Calculated properties

Within LAK on r2SCAN geometries, a Ga atom (bonded to 4 O; 2.45 Å from the defect) at interstitial H (charge -1; as a hydroxyl; nearest metals Ga at 2.4 Å, Ga at 2.5 Å, In at 2.6 Å, Zn at 3.0 Å and In at 3.1 Å) in a-InGaZnO (In:Ga:Zn = 5:1:3) (remark: such values missed their lab check; a learned potential made the glass; it may ionize in a larger cell; metals trap two of the electrons, and in HSE06 such forms are almost never as stable as charge +1; includes a lasting rearrangement of the glass; the sign means little, as η is near 1) is found to have a quadrupole coupling C_Q of ⁷¹Ga of -16.3 MHz.
an isolated pair of neutral Kr and Tl atoms (lowest electronic state found, head-on collision, by centre-of-mass energy) was studied in scalar-relativistic CCSD(T) (remark: not checked against measurements), where its distance of closest approach (at 300 eV) equals 0.971 Å, its distance of closest approach (at 1000 eV) equals 0.718 Å and its distance of closest approach (at 3000 eV) equals 0.522 Å.
Within RPBE-D3//r2SCAN+rVV10, PH3 adsorbed on Si(100)-(2×1), with one H on each dimer atom (coverage 0.85 per nm², intact) (remark: not checked against measurements) is found to have an adsorption energy (negative if bound) of -0.17 eV.
Within scalar-relativistic LDA, a pair of neutral Li and Ca atoms in vacuum (lowest-energy electronic solution found, head-on encounter, energy as E_CM) (remark: not checked against measurements) is found to have a distance of closest approach (at 1 eV) of 2.098 Å, a distance of closest approach (at 3 eV) of 1.659 Å, a distance of closest approach (at 10 eV) of 1.234 Å, a distance of closest approach (at 30 eV) of 0.946 Å, a distance of closest approach (at 100 eV) of 0.637 Å and a distance of closest approach (at 300 eV) of 0.418 Å.
gaseous WO2I (10 Pa in N₂ carrier gas at 100 Pa) was studied in unimolecular rate theory on PBE0-D3(BJ) (remark: the same calculation in ωB97M-V missed its lab check on main-group rates), where its log10 of an upper bound on the total one-step unimolecular decomposition rate in s⁻¹ (100 °C) equals -33.7, its log10 of an upper bound on the total one-step unimolecular decomposition rate in s⁻¹ (200 °C) equals -24.0, its log10 of an upper bound on the total one-step unimolecular decomposition rate in s⁻¹ (300 °C) equals -17.8 and its log10 of an upper bound on the total one-step unimolecular decomposition rate in s⁻¹ (400 °C) equals -13.4.
The reaction O-H* + O-Hf(C5H5)(NMe2)2* → (O)2Hf(C5H5)(NMe2)* + HNMe2 (later ligand exchange; following O-H* + HfCp(NMe2)3 → O-Hf(C5H5)(NMe2)2* + HNMe2; the grafted Hf is bonded to two O of the surface) on hydroxylated monoclinic HfO2(-111), with 2.3 terminal OH and 2.3 bridging OH per nm² (1.31 nm² cell) was studied in rev-vdW-DF2//r2SCAN+rVV10 (remark: r2SCAN+rVV10 missed its lab check on barriers; a higher saddle may lie on the way), where its activation barrier equals 0.79 eV, its reverse barrier (from the adsorbed products) equals 0.53 eV and its overall barrier (largest rise from any state to a later one, desorption included) equals 0.79 eV.
An In atom (bonded to 5 O; 2.68 Å from the defect) at interstitial H (charge -1; as a hydroxyl; nearest metals In at 2.7 Å, In at 2.8 Å, In at 2.9 Å, In at 3.0 Å and In at 3.1 Å) in amorphous form of In₂O₃ was studied in DFT (r2SCAN) (remark: not checked against measurements; a learned potential made the glass; it may ionize in a larger cell; metals trap two of the electrons, and in HSE06 such forms are almost never as stable as charge +1; without the cell's charged background, about 0.2 eV higher per unit of positive charge; with the core hole its sign may differ), where its initial-state In 1s binding-energy shift (relative to its element's mean in the defect-free film) equals 0.27 eV and its initial-state In 1s binding-energy shift (relative to the same atom without the defect) equals 0.23 eV.
Within hybrid DFT (HSE06), interstitial P in zinc-blende CdS (space group F-43m) (remark: the guest may have taken a host atom's site) is found to have a distance from the P atom to its nearest neighbour, S (charge -1) of 2.10 Å.